Relaxed structures from a DFT study of InMe3 adsorbed on fluorinated rutile GeO2(110), with 5.6 terminal F and 5.6 bridging F per nm²

They can include metastable forms and reference structures, such as a clean host or a free molecule. Learned potentials proposed many of the starting structures, and made any amorphous part.

A slab (C3F24Ge48H9InO84), relaxed in r2SCAN+rVV10 with the first 78 atoms held:
169
Lattice="10.6193 0 0 3.3333 10.0826 0 0 0 34" pbc="T T F"
F 0.001 0 5
F 2.326 1.68 5
F 4.652 3.361 5
F 6.977 5.042 5
F 9.302 6.722 5
F 11.627 8.402 5
F 6.473 0.841 5.663
F 8.798 2.521 5.663
F 11.123 4.201 5.662
F 2.83 5.882 5.662
F 5.155 7.562 5.662
F 7.481 9.243 5.663
Ge 0 0.001 6.717
Ge 2.326 1.681 6.717
Ge 4.651 3.361 6.717
Ge 6.977 5.042 6.717
Ge 9.302 6.722 6.717
Ge 11.627 8.403 6.717
O 8.725 0.173 6.83
O 4.22 1.508 6.831
O 11.05 1.853 6.83
O 6.546 3.189 6.831
O 2.756 3.534 6.83
O 8.871 4.869 6.831
O 5.082 5.214 6.83
O 11.197 6.55 6.83
O 7.407 6.895 6.83
O 2.903 8.23 6.83
O 9.733 8.575 6.83
O 5.228 9.91 6.83
Ge 5.31 0.001 6.934
Ge 7.635 1.681 6.933
Ge 9.961 3.361 6.933
Ge 1.667 5.042 6.933
Ge 3.992 6.722 6.933
Ge 6.318 8.403 6.933
O 6.473 0.841 8.081
O 8.798 2.521 8.082
O 11.123 4.201 8.081
O 2.829 5.882 8.081
O 5.155 7.562 8.081
O 7.48 9.243 8.081
O 0.001 0 8.687
O 2.326 1.681 8.687
O 4.651 3.361 8.687
O 6.977 5.042 8.687
O 9.302 6.722 8.687
O 11.628 8.402 8.687
Ge 1.163 0.841 9.883
Ge 3.489 2.521 9.883
Ge 5.814 4.201 9.883
Ge 8.139 5.882 9.883
Ge 10.465 7.562 9.883
Ge 12.79 9.243 9.883
O 8.341 0.704 9.957
Ge 6.473 0.841 10.008
O 4.604 0.977 9.957
O 10.666 2.385 9.957
Ge 8.798 2.521 10.009
O 6.93 2.657 9.957
O 2.373 4.065 9.957
Ge 11.123 4.201 10.009
O 9.255 4.338 9.958
O 4.698 5.745 9.957
Ge 2.83 5.882 10.008
O 11.581 6.018 9.957
O 7.023 7.426 9.957
Ge 5.155 7.562 10.008
O 3.287 7.699 9.958
O 9.349 9.106 9.957
Ge 7.481 9.243 10.008
O 5.612 9.379 9.957
O 0 0.001 11.112
O 2.326 1.681 11.112
O 4.651 3.361 11.112
O 6.976 5.042 11.112
O 9.302 6.722 11.112
O 11.627 8.403 11.112
O 8.795 2.519 11.836
O 6.482 0.848 11.898
O 11.11 4.192 11.894
O 2.826 5.879 11.887
O 5.159 7.564 11.889
O 7.487 9.247 11.891
Ge 10.617 0.004 12.994
O 8.758 0.118 13.042
Ge 2.325 1.677 12.986
O 11.09 1.807 13.038
O 6.503 3.238 13.043
Ge 4.65 3.365 12.984
O 2.779 3.498 13.048
O 8.84 4.922 13.039
Ge 6.979 5.039 12.992
O 11.17 6.583 13.049
Ge 9.299 6.724 12.986
Ge 11.631 8.401 12.985
Ge 5.325 0.011 13.116
O 4.193 1.549 13.054
Ge 7.668 1.704 13.135
Ge 9.92 3.332 13.123
Ge 12.269 5.029 13.095
O 5.103 5.186 13.053
Ge 3.994 6.724 13.102
O 7.429 6.865 13.055
O 2.883 8.258 13.053
Ge 6.325 8.408 13.117
O 9.763 8.537 13.053
O 5.205 9.94 13.055
O 6.488 0.852 14.324
O 8.8 2.522 14.255
O 11.108 4.191 14.317
O 2.82 5.874 14.303
O 5.152 7.56 14.321
O 7.488 9.248 14.318
O 0 0.001 14.939
O 2.319 1.694 14.931
O 4.641 3.366 14.931
O 6.978 5.045 14.938
O 9.314 6.717 14.932
O 11.629 8.395 14.932
Ge 1.152 0.862 16.075
Ge 3.492 2.512 16.073
Ge 5.83 4.176 16.064
Ge 8.157 5.869 16.073
Ge 10.46 7.573 16.075
Ge 12.772 9.264 16.073
O 4.591 1.015 16.182
O 2.378 4.034 16.215
Ge 11.07 4.167 16.22
O 4.709 5.702 16.203
Ge 2.818 5.872 16.206
O 11.556 6.036 16.217
O 7.054 7.389 16.19
O 3.246 7.719 16.202
O 9.379 9.085 16.183
O 5.586 9.421 16.186
O 8.373 0.647 16.302
Ge 6.505 0.866 16.26
O 10.725 2.345 16.337
O 6.884 2.707 16.297
O 9.233 4.41 16.333
Ge 5.157 7.568 16.265
Ge 7.492 9.252 16.28
Ge 8.761 2.49 17.202
F 2.391 1.67 17.37
F 4.596 3.376 17.371
F 6.952 5.064 17.377
F 9.312 6.79 17.373
F 11.621 8.346 17.371
F 3.348 10.055 17.374
F 6.485 0.858 18.017
F 2.843 5.862 18.027
F 5.141 7.564 18.004
F 7.479 9.242 18.011
F 11.135 4.226 18.06
H 5.055 5.284 19.367
H 3.548 3.061 19.578
H 10.264 6.736 19.704
In 1.751 5.059 19.81
H 1.978 2.386 20.027
H 11.767 7.645 19.969
C 2.679 3.196 20.22
C 5.106 5.772 20.337
H 5.728 6.66 20.278
C 11.198 6.763 20.262
F 3.796 6.199 20.676
H 5.431 5.085 21.115
H 2.996 3.158 21.262
H 10.983 6.811 21.328

A slab (C3F24Ge48H9InO84), relaxed in r2SCAN+rVV10 with the first 78 atoms held:
169
Lattice="10.6193 0 0 3.3333 10.0826 0 0 0 34" pbc="T T F"
F 0.001 0 5
F 2.326 1.68 5
F 4.652 3.361 5
F 6.977 5.042 5
F 9.302 6.722 5
F 11.627 8.402 5
F 6.473 0.841 5.663
F 8.798 2.521 5.663
F 11.123 4.201 5.662
F 2.83 5.882 5.662
F 5.155 7.562 5.662
F 7.481 9.243 5.663
Ge 0 0.001 6.717
Ge 2.326 1.681 6.717
Ge 4.651 3.361 6.717
Ge 6.977 5.042 6.717
Ge 9.302 6.722 6.717
Ge 11.627 8.403 6.717
O 8.725 0.173 6.83
O 4.22 1.508 6.831
O 11.05 1.853 6.83
O 6.546 3.189 6.831
O 2.756 3.534 6.83
O 8.871 4.869 6.831
O 5.082 5.214 6.83
O 11.197 6.55 6.83
O 7.407 6.895 6.83
O 2.903 8.23 6.83
O 9.733 8.575 6.83
O 5.228 9.91 6.83
Ge 5.31 0.001 6.934
Ge 7.635 1.681 6.933
Ge 9.961 3.361 6.933
Ge 1.667 5.042 6.933
Ge 3.992 6.722 6.933
Ge 6.318 8.403 6.933
O 6.473 0.841 8.081
O 8.798 2.521 8.082
O 11.123 4.201 8.081
O 2.829 5.882 8.081
O 5.155 7.562 8.081
O 7.48 9.243 8.081
O 0.001 0 8.687
O 2.326 1.681 8.687
O 4.651 3.361 8.687
O 6.977 5.042 8.687
O 9.302 6.722 8.687
O 11.628 8.402 8.687
Ge 1.163 0.841 9.883
Ge 3.489 2.521 9.883
Ge 5.814 4.201 9.883
Ge 8.139 5.882 9.883
Ge 10.465 7.562 9.883
Ge 12.79 9.243 9.883
O 8.341 0.704 9.957
Ge 6.473 0.841 10.008
O 4.604 0.977 9.957
O 10.666 2.385 9.957
Ge 8.798 2.521 10.009
O 6.93 2.657 9.957
O 2.373 4.065 9.957
Ge 11.123 4.201 10.009
O 9.255 4.338 9.958
O 4.698 5.745 9.957
Ge 2.83 5.882 10.008
O 11.581 6.018 9.957
O 7.023 7.426 9.957
Ge 5.155 7.562 10.008
O 3.287 7.699 9.958
O 9.349 9.106 9.957
Ge 7.481 9.243 10.008
O 5.612 9.379 9.957
O 0 0.001 11.112
O 2.326 1.681 11.112
O 4.651 3.361 11.112
O 6.976 5.042 11.112
O 9.302 6.722 11.112
O 11.627 8.403 11.112
O 6.474 0.841 11.836
O 8.788 2.513 11.9
O 11.115 4.194 11.891
O 2.826 5.879 11.886
O 5.164 7.568 11.887
O 7.494 9.253 11.897
O 8.768 0.123 13.043
O 4.179 1.557 13.043
Ge 2.325 1.685 12.986
O 6.512 3.245 13.042
Ge 4.654 3.358 12.992
Ge 6.973 5.044 12.986
Ge 9.305 6.72 12.987
O 2.883 8.256 13.049
Ge 11.625 8.405 12.991
O 9.765 8.52 13.042
Ge 3.334 10.079 12.984
Ge 5.348 0.027 13.132
Ge 7.602 1.656 13.133
O 11.076 1.813 13.055
Ge 9.943 3.348 13.121
O 2.778 3.506 13.054
O 8.841 4.906 13.053
Ge 12.275 5.033 13.107
O 5.101 5.188 13.05
O 11.176 6.577 13.052
Ge 3.996 6.725 13.09
O 7.434 6.861 13.051
Ge 6.339 8.418 13.106
O 5.205 9.947 13.051
O 6.473 0.842 14.255
O 8.781 2.509 14.327
O 11.118 4.198 14.32
O 2.834 5.884 14.308
O 5.159 7.567 14.305
O 7.494 9.253 14.326
O 2.325 1.676 14.933
O 4.647 3.374 14.939
O 6.973 5.05 14.934
O 9.296 6.72 14.933
O 11.635 8.39 14.934
O 3.342 10.074 14.932
Ge 1.159 0.846 16.074
Ge 3.505 2.496 16.07
Ge 5.84 4.174 16.073
Ge 8.142 5.877 16.081
Ge 10.444 7.581 16.071
Ge 12.769 9.271 16.064
O 10.68 2.346 16.187
O 2.404 4.031 16.198
O 9.224 4.36 16.191
O 4.728 5.724 16.22
Ge 2.827 5.876 16.212
O 11.562 6.054 16.202
O 7.04 7.401 16.208
Ge 5.17 7.578 16.213
O 3.268 7.732 16.215
O 5.596 9.409 16.205
O 8.387 0.652 16.301
O 4.553 1.028 16.313
Ge 8.758 2.492 16.268
O 6.898 2.714 16.305
Ge 11.108 4.188 16.283
O 9.384 9.044 16.303
Ge 7.531 9.276 16.258
Ge 6.487 0.844 17.208
F 2.265 1.692 17.373
F 4.636 3.393 17.378
F 6.978 5.098 17.374
F 9.297 6.663 17.368
F 11.648 8.376 17.37
F 3.391 10.066 17.374
F 8.792 2.504 18.024
F 11.14 4.203 18.017
F 2.845 5.871 18.018
F 5.125 7.595 18.037
F 7.492 9.233 18.024
H 6.006 9.924 19.381
H 13.082 9.055 19.509
H 4.869 4.297 19.804
In 3.95 6.82 19.796
H 6.23 5.439 19.862
H 12.044 7.703 19.99
C 12.998 8.195 20.17
H 1.129 0.138 20.265
C 5.245 5.21 20.264
C 5.496 9.889 20.338
F 5.483 8.529 20.757
H 2.7 0.362 21.102
H 13.044 8.534 21.205
H 5.318 5.071 21.341

A slab (C3F24Ge48H9InO84), relaxed in r2SCAN+rVV10 with the first 78 atoms held:
169
Lattice="10.6193 0 0 3.3333 10.0826 0 0 0 34" pbc="T T F"
F 0.001 0 5
F 2.326 1.68 5
F 4.652 3.361 5
F 6.977 5.042 5
F 9.302 6.722 5
F 11.627 8.402 5
F 6.473 0.841 5.663
F 8.798 2.521 5.663
F 11.123 4.201 5.662
F 2.83 5.882 5.662
F 5.155 7.562 5.662
F 7.481 9.243 5.663
Ge 0 0.001 6.717
Ge 2.326 1.681 6.717
Ge 4.651 3.361 6.717
Ge 6.977 5.042 6.717
Ge 9.302 6.722 6.717
Ge 11.627 8.403 6.717
O 8.725 0.173 6.83
O 4.22 1.508 6.831
O 11.05 1.853 6.83
O 6.546 3.189 6.831
O 2.756 3.534 6.83
O 8.871 4.869 6.831
O 5.082 5.214 6.83
O 11.197 6.55 6.83
O 7.407 6.895 6.83
O 2.903 8.23 6.83
O 9.733 8.575 6.83
O 5.228 9.91 6.83
Ge 5.31 0.001 6.934
Ge 7.635 1.681 6.933
Ge 9.961 3.361 6.933
Ge 1.667 5.042 6.933
Ge 3.992 6.722 6.933
Ge 6.318 8.403 6.933
O 6.473 0.841 8.081
O 8.798 2.521 8.082
O 11.123 4.201 8.081
O 2.829 5.882 8.081
O 5.155 7.562 8.081
O 7.48 9.243 8.081
O 0.001 0 8.687
O 2.326 1.681 8.687
O 4.651 3.361 8.687
O 6.977 5.042 8.687
O 9.302 6.722 8.687
O 11.628 8.402 8.687
Ge 1.163 0.841 9.883
Ge 3.489 2.521 9.883
Ge 5.814 4.201 9.883
Ge 8.139 5.882 9.883
Ge 10.465 7.562 9.883
Ge 12.79 9.243 9.883
O 8.341 0.704 9.957
Ge 6.473 0.841 10.008
O 4.604 0.977 9.957
O 10.666 2.385 9.957
Ge 8.798 2.521 10.009
O 6.93 2.657 9.957
O 2.373 4.065 9.957
Ge 11.123 4.201 10.009
O 9.255 4.338 9.958
O 4.698 5.745 9.957
Ge 2.83 5.882 10.008
O 11.581 6.018 9.957
O 7.023 7.426 9.957
Ge 5.155 7.562 10.008
O 3.287 7.699 9.958
O 9.349 9.106 9.957
Ge 7.481 9.243 10.008
O 5.612 9.379 9.957
O 0 0.001 11.112
O 2.326 1.681 11.112
O 4.651 3.361 11.112
O 6.976 5.042 11.112
O 9.302 6.722 11.112
O 11.627 8.403 11.112
O 6.473 0.841 11.898
O 8.798 2.521 11.898
O 11.12 4.199 11.897
O 2.826 5.879 11.892
O 5.158 7.564 11.891
O 7.485 9.246 11.896
Ge 0 0.001 12.981
Ge 2.326 1.681 12.983
Ge 4.651 3.361 12.982
Ge 6.977 5.042 12.981
Ge 9.302 6.722 12.983
Ge 11.627 8.402 12.982
Ge 5.313 0.003 13.123
O 8.752 0.135 13.062
O 4.194 1.545 13.062
Ge 7.635 1.681 13.121
O 11.077 1.816 13.062
O 6.518 3.227 13.062
Ge 9.958 3.359 13.124
O 2.782 3.499 13.059
O 8.844 4.906 13.062
Ge 12.279 5.036 13.111
O 5.106 5.181 13.056
O 11.171 6.584 13.059
Ge 3.991 6.721 13.092
O 7.432 6.86 13.059
O 2.879 8.263 13.056
Ge 6.326 8.408 13.106
O 9.759 8.538 13.062
O 5.203 9.945 13.059
O 6.473 0.84 14.336
O 8.798 2.521 14.335
O 11.127 4.204 14.337
O 2.833 5.884 14.321
O 5.152 7.56 14.316
O 7.477 9.24 14.335
O 2.327 1.681 14.94
O 4.646 3.369 14.938
O 6.97 5.05 14.938
O 9.302 6.723 14.94
O 11.633 8.395 14.938
O 3.339 10.074 14.938
Ge 1.16 0.846 16.076
Ge 3.491 2.517 16.078
Ge 5.821 4.191 16.073
Ge 8.144 5.877 16.076
Ge 10.462 7.566 16.078
Ge 12.782 9.253 16.073
O 8.366 0.67 16.202
O 4.577 1.01 16.209
O 10.693 2.351 16.206
O 6.905 2.692 16.202
O 2.406 4.041 16.221
O 9.232 4.374 16.206
O 4.72 5.718 16.23
Ge 2.826 5.879 16.23
O 11.568 6.057 16.221
O 7.035 7.387 16.221
Ge 5.158 7.564 16.215
O 3.267 7.728 16.23
O 9.371 9.07 16.208
O 5.579 9.402 16.221
Ge 6.473 0.841 16.294
Ge 8.798 2.521 16.293
Ge 11.121 4.199 16.295
Ge 7.483 9.244 16.291
F 2.325 1.679 17.372
F 4.655 3.365 17.373
F 6.975 5.042 17.373
F 9.3 6.722 17.372
F 11.632 8.405 17.372
F 3.333 10.081 17.373
F 6.47 0.839 18.024
F 8.799 2.522 18.022
F 11.137 4.211 18.029
F 2.846 5.894 18.041
F 5.144 7.554 18.035
F 7.462 9.23 18.03
H 5.987 4.915 19.634
H 13.519 9.184 19.634
In 4.03 6.751 19.826
H 4.439 4.103 19.954
H 12.263 7.968 19.951
C 5.074 4.944 20.227
C 13.26 8.308 20.225
H 6.863 7.647 20.279
H 5.787 9.152 20.252
C 6.095 8.243 20.75
H 5.331 4.882 21.283
H 13.28 8.571 21.282
H 5.898 8.121 21.806

A slab (C3F24Ge48H9InO84), relaxed in r2SCAN+rVV10 with the first 78 atoms held:
169
Lattice="10.6193 0 0 3.3333 10.0826 0 0 0 34" pbc="T T F"
F 0.001 0 5
F 2.326 1.68 5
F 4.652 3.361 5
F 6.977 5.042 5
F 9.302 6.722 5
F 11.627 8.402 5
F 6.473 0.841 5.663
F 8.798 2.521 5.663
F 11.123 4.201 5.662
F 2.83 5.882 5.662
F 5.155 7.562 5.662
F 7.481 9.243 5.663
Ge 0 0.001 6.717
Ge 2.326 1.681 6.717
Ge 4.651 3.361 6.717
Ge 6.977 5.042 6.717
Ge 9.302 6.722 6.717
Ge 11.627 8.403 6.717
O 8.725 0.173 6.83
O 4.22 1.508 6.831
O 11.05 1.853 6.83
O 6.546 3.189 6.831
O 2.756 3.534 6.83
O 8.871 4.869 6.831
O 5.082 5.214 6.83
O 11.197 6.55 6.83
O 7.407 6.895 6.83
O 2.903 8.23 6.83
O 9.733 8.575 6.83
O 5.228 9.91 6.83
Ge 5.31 0.001 6.934
Ge 7.635 1.681 6.933
Ge 9.961 3.361 6.933
Ge 1.667 5.042 6.933
Ge 3.992 6.722 6.933
Ge 6.318 8.403 6.933
O 6.473 0.841 8.081
O 8.798 2.521 8.082
O 11.123 4.201 8.081
O 2.829 5.882 8.081
O 5.155 7.562 8.081
O 7.48 9.243 8.081
O 0.001 0 8.687
O 2.326 1.681 8.687
O 4.651 3.361 8.687
O 6.977 5.042 8.687
O 9.302 6.722 8.687
O 11.628 8.402 8.687
Ge 1.163 0.841 9.883
Ge 3.489 2.521 9.883
Ge 5.814 4.201 9.883
Ge 8.139 5.882 9.883
Ge 10.465 7.562 9.883
Ge 12.79 9.243 9.883
O 8.341 0.704 9.957
Ge 6.473 0.841 10.008
O 4.604 0.977 9.957
O 10.666 2.385 9.957
Ge 8.798 2.521 10.009
O 6.93 2.657 9.957
O 2.373 4.065 9.957
Ge 11.123 4.201 10.009
O 9.255 4.338 9.958
O 4.698 5.745 9.957
Ge 2.83 5.882 10.008
O 11.581 6.018 9.957
O 7.023 7.426 9.957
Ge 5.155 7.562 10.008
O 3.287 7.699 9.958
O 9.349 9.106 9.957
Ge 7.481 9.243 10.008
O 5.612 9.379 9.957
O 0 0.001 11.112
O 2.326 1.681 11.112
O 4.651 3.361 11.112
O 6.976 5.042 11.112
O 9.302 6.722 11.112
O 11.627 8.403 11.112
O 6.468 0.838 11.895
O 8.795 2.519 11.892
O 11.127 4.204 11.893
O 2.833 5.885 11.897
O 5.155 7.562 11.898
O 7.48 9.242 11.898
Ge 0 0 12.981
Ge 2.326 1.681 12.982
Ge 4.651 3.361 12.983
Ge 6.976 5.042 12.981
Ge 9.302 6.723 12.982
Ge 11.627 8.402 12.983
O 8.75 0.139 13.059
O 4.194 1.545 13.062
Ge 7.628 1.675 13.106
O 11.075 1.82 13.056
O 6.521 3.223 13.058
Ge 9.962 3.362 13.093
O 2.782 3.499 13.059
O 8.847 4.902 13.056
Ge 1.674 5.047 13.112
O 5.109 5.177 13.062
O 11.171 6.584 13.059
Ge 3.995 6.724 13.123
O 7.435 6.856 13.062
O 2.876 8.267 13.062
Ge 6.317 8.402 13.121
O 9.759 8.538 13.062
O 5.2 9.949 13.062
Ge 8.64 10.08 13.122
O 6.476 0.843 14.334
O 8.801 2.523 14.317
O 11.12 4.199 14.321
O 2.827 5.88 14.337
O 5.155 7.562 14.335
O 7.481 9.243 14.335
O 10.613 0.01 14.939
O 2.32 1.689 14.938
O 4.651 3.361 14.94
O 6.983 5.033 14.939
O 9.307 6.714 14.938
O 11.627 8.403 14.939
Ge 1.171 0.83 16.073
Ge 3.491 2.518 16.078
Ge 5.809 4.207 16.077
Ge 8.132 5.893 16.073
Ge 10.462 7.566 16.078
Ge 12.793 9.237 16.077
O 8.373 0.681 16.221
O 4.582 1.014 16.208
O 10.686 2.355 16.231
Ge 8.796 2.519 16.215
O 6.918 2.696 16.221
O 2.385 4.026 16.221
Ge 11.127 4.204 16.232
O 9.233 4.366 16.231
O 4.721 5.71 16.206
O 11.547 6.043 16.221
O 7.048 7.392 16.201
O 3.26 7.732 16.206
O 9.377 9.074 16.208
O 5.587 9.414 16.201
Ge 6.47 0.839 16.288
Ge 2.832 5.884 16.295
Ge 5.155 7.562 16.292
Ge 7.48 9.243 16.293
F 0.001 0.003 17.373
F 2.322 1.679 17.372
F 4.653 3.361 17.371
F 6.979 5.042 17.373
F 9.299 6.72 17.372
F 11.628 8.404 17.371
F 6.489 0.853 18.029
F 8.808 2.528 18.037
F 11.105 4.19 18.041
F 2.816 5.872 18.029
F 5.154 7.562 18.022
F 7.483 9.245 18.023
H 0.38 0.872 19.691
H 7.906 5.108 19.701
In 9.917 3.329 19.832
H 7.488 1.602 19.934
H 1.672 2.082 19.865
H 9.452 5.972 19.86
C 0.69 1.772 20.219
C 8.862 5.131 20.221
C 7.886 1.859 20.907
H 0.736 1.564 21.287
H 8.686 5.241 21.29
H 8.498 1.139 21.433
H 7.427 2.659 21.472

The free adsorbate (C3H9In), relaxed in r2SCAN+rVV10:
13
C3H9In
In 0.023 0.022 0.004
C 1.955 -0.918 -0.281
H 1.871 -1.724 -1.012
H 2.292 -1.363 0.657
H 2.71 -0.211 -0.622
C -0.268 2.152 -0.275
H 0.64 2.648 -0.614
H -0.585 2.609 0.664
H -1.06 2.326 -1.005
C -1.668 -1.217 0.559
H -2.408 -0.655 1.127
H -2.151 -1.589 -0.347
H -1.349 -2.08 1.144
